Simulation summary

Q: What does PBE0-D3(BJ)//ωB97X-D3(BJ) give for the gas-phase reaction Si(CH3)3(NHSi(CH3)3) + cyclo[OSiH2OSiH2OSiH2] → Si(CH3)3(NHSiH2OSiH2OSiH2OSi(CH3)3) (second reactant: a molecular model of a siloxane ring of three Si; surface modeled: silica) (remark: not checked against measurements)?
A: The 298 K reaction enthalpy is -60.6 kJ/mol.

Q: What does r²SCAN molecular dynamics give for the recoil ejection of N from the surface of clean AlN(10-10) surface (N sitting 0.84 Å below the top atom, 4-fold coordinated to substrate Al, one run after a 12.51 eV kick straight out along the normal, lateral cell area 0.93 nm², 0 K)?
A: The restoring force F acting on the recoiling N atom at 43.17 fs is 1.03 eV/Å, the restoring force F acting on the recoiling N atom at 56.76 fs is 0.75 eV/Å and the restoring force F acting on the recoiling N atom at 72.92 fs is 0.44 eV/Å.

Q: What does ωB97X-D3(BJ) give for gaseous Sc(SiH3)3⁻ (doublet, anion of: tris(silyl)scandium)?
A: The charge on the Sc atom from Hirshfeld population analysis (HPA) is 0.21 e, the Hirshfeld charge on each silyl ligand is -0.40 e, the Hirshfeld ρ_s(Sc) is 0.94 and the Hirshfeld spin population on each silyl ligand is 0.02.

Q: What does r²SCAN + T-matrix and Boltzmann transport give for Hf on Ga's site in zinc-blende GaP [F-43m] (charge +1, no free-carrier scattering, 1e20 defects/cm³) (remark: this method missed its lab check on dopants that give free carriers)?
A: The average phonon-defect relaxation rate 1/τ at 0.5 THz, mass mismatch only is 0.024 ns⁻¹, the average phonon-defect relaxation rate 1/τ at 1 THz, mass mismatch only is 0.53 ns⁻¹, the average phonon-defect relaxation rate 1/τ at 1.5 THz, mass mismatch only is 5.6 ns⁻¹, the average phonon-defect relaxation rate 1/τ at 2 THz, mass mismatch only is 78 ns⁻¹ and the average phonon-defect relaxation rate 1/τ at 3 THz, mass mismatch only is 41 ns⁻¹.

Task: estimate the PBEsol result for a kink in the B step (close-packed, with a triangular microfacet) on the (111) surface of Ir [Fm-3m] (unreconstructed, from the vicinal (13 15 7) surface with kinks 9.5 Å apart and terraces 7.8 Å wide, for the Ir atom with 8 neighbours within 3.25 Å).
Answer: outward relaxation perpendicular to the vicinal surface relative to the bulk-terminated position -0.10 Å, mean bond strain with respect to the bulk crystal -1.5 % and centre of the occupied d band (ε_d − E_F) -3.06 eV

Task: estimate the rev-vdW-DF2 result for a NH3 adlayer on the Si-terminated PtSi(011) surface (axes b < a < c) (slab cell with a surface area of 1.58 nm²).
Answer: work function of the adsorbate-covered surface at 5.1 per nm² 2.07 eV and q_Bader per adsorbate (average, 5.1 nm⁻²) -0.16 e

Task: estimate the HSE06 on r²SCAN+rVV10 geometries result for a parallel-aligned InSe homobilayer with AbbA-BccB stacking order (at 1 GPa vertical pressure, sites listed from the bottom up, capitals for anions) (remark: not checked against measurements).
Answer: computed bandgap 1.8 eV

Task: estimate the HSE06 result for a pair made of a substitutional nitrogen atom and oxygen at an interstitial site in Si-I (lowest formation energy configuration for each q).
Answer: lowest principal elastic dipole moment at charge +1 and E_F = E_v (positive sign: defect expands the lattice) -14.4 eV, intermediate principal double-force moment of the defect (elastic dipole, positive = expansive), charge +1, Fermi level at the top of the valence band -13.2 eV and maximum eigenvalue of the elastic dipole tensor P_ij for q = +1 and E_F = E_VBM (positive = expansive) -1.1 eV

Task: estimate the PBEsol (partly with r²SCAN force constants) + T-matrix and Boltzmann transport result for a calcium dopant on an indium site in GaInO4Zn [R3m] (ordered approximant, net defect charge -1 e, 1×10²⁶ defects/m³, e-ph scattering omitted) (remark: the same calculation in r2SCAN missed its lab check on dopants that give free carriers; the defect's scattering is probably a little low; the real, disordered material conducts heat much less well).
Answer: mean phonon-defect scattering rate at 0.5 THz (force-constant perturbation only) 0.0064 ns⁻¹, mean phonon-defect scattering rate at 1 THz (force-constant perturbation only) 0.089 ns⁻¹, mean phonon-defect scattering rate at 1.5 THz (force-constant perturbation only) 0.45 ns⁻¹, mean phonon-defect scattering rate at 2 THz (force-constant perturbation only) 29 ns⁻¹, mean phonon-defect scattering rate at 3 THz (force-constant perturbation only) 15 ns⁻¹ and mean phonon-defect scattering rate at 4 THz (force-constant perturbation only) 19 ns⁻¹

Q: What does r²SCAN+rVV10 give for polar o-ZrO2 co-doped on the cation sublattice with Ca (6.25%) and W (6.25%) (fully relaxed Zr28Ca2W2O64 supercell, one special quasi-random structure)?
A: The average low-frequency dielectric constant at constant strain is 26.6, the low-frequency dielectric constant along [100], the long axis, at constant strain is 22.2, the ε_22(0), electronic plus ionic, at fixed strain is 28.5 and the ε_c at fixed strain (static, polar axis) is 29.0.

Task: estimate the RPBE//r²SCAN+rVV10 result for the reaction H2(g) + Cl* → H* + HCl(g) (exchange with a surface group; the two bonds swap partners) at a surface Ge atom next to Si on chlorine-terminated Si(001)-2×1 surface (in-plane supercell area 2.36 nm²) (remark: not checked against measurements).
Answer: adsorption energy before reaction, E(adsorbed) − E(separated) 0.01 eV

Q: What does CCSD(T)//ωB97X-D3(BJ) give for dissociative electron attachment to gas-phase BH2(NH2) producing BH2⁻ and NH2 (remark: not checked against measurements; a ground state's spin is unsure)?
A: The reaction threshold energy from thermochemistry at 0 K is 5.75 eV.